Simulation summary

crystal & symmetry & theory & average volume per atom [A^3/atom] \\
\hline
MgZrRu₂ & Fm3̄m, cubic & GGA-PBE & 16.3 \\